According to CCSD(T)//ωB97X-D3(BJ), the gas-phase dissociative electron attachment e⁻ + c-C4H3F5 → C4H3F4⁻ (SMILES F[C]1CC(F)C1(F)F) + F (parent molecule: 1,1,2,2,3-pentafluorocyclobutane) (remark: not checked against measurements) has a thermochemical threshold energy at 0 K of 3.57 eV.

At the CCSD(T)//ωB97X-D3(BJ) level, the gas-phase dissociative ionization e⁻ + Nb(vinyl)Cl4 → Nb(vinyl)Cl3⁺ (rearranged) + Cl + 2 e⁻ (remark: not checked against measurements; some of this molecule's thresholds have a large triples correction) shows a thermochemical threshold energy at 0 K of 10.42 eV.